At the RPBE//rev-vdW-DF2 level, the reaction Ru(Me-amd)2(CO)2* → Ru(Me-amd)(CO)2* + Me-amd* on Ru(10-15) precovered with 17.7 Si per nm² (1.69 nm² cell, Me-amd: N,N'-dimethylacetamidinate) (remark: the surface itself rearranges; the layer rearranges into a lower form than its reference; the layer is metastable; DFT didn't follow the whole path) shows a reverse activation barrier from the separately adsorbed products of 3.37 eV. At the RPBE//rev-vdW-DF2 level, the dissociation of adsorbed SiH2Cl2 into adsorbed SiHCl2 and H on CH2CHCH2-precovered Co/Si-terminated CoSi(100) (3.4 CH2CHCH2/nm²) (1.17 nm² of surface per periodic cell) (remark: the layer rearranges into a higher form than its reference, and a lower one may exist) shows a reverse activation barrier from the separately adsorbed products of 0.12 eV, an energy of the transition state relative to the gas-phase reactant of 0.92 eV and an energy of the transition state less that on the clean surface, both relative to the gas of 1.32 eV. At the optB88-vdW//rev-vdW-DF2 level, H loss from SiH3Cl* to give SiH2Cl* and H* on the Si-terminated (112) facet of tetragonal-phase WSi2 already carrying 8.0 Cl adatoms per nm² (1.24 nm² of surface per periodic cell) (remark: the same calculation in rev-vdW-DF2 missed its lab check on clean surfaces' barriers; the surface itself rearranges; the layer rearranges into a lower form than its reference; the layer rearranges into a higher form than its reference, and a lower one may exist; the layer has a lower arrangement that the search missed; may include a further rebuilding of the surface) shows a reverse activation barrier from the separately adsorbed products of 1.22 eV.